DFT results

DFT-r2SCAN predicts that an O atom (bonded to 1 Ga and 3 Zn; 3.89 Å from the defect) at interstitial H (charge -1; as a hydroxyl; nearest metals Zn at 2.4 Å, Zn at 2.4 Å, Zn at 2.5 Å, In at 2.7 Å and Ga at 2.8 Å) in amorphous InGaZnO4 (remark: not checked against measurements; a learned potential made the glass; metals trap two of the electrons, and in HSE06 such forms are almost never as stable as charge +1; includes a lasting rearrangement of the glass; without the cell's charged background, about 0.2 eV higher per unit of positive charge; with the core hole its sign may differ) has an initial-state O 1s binding energy relative to the average for oxygen in the defect-free film of 0.13 eV and an O 1s binding energy shift in the initial-state approximation, relative to the same atom without the defect of -0.21 eV.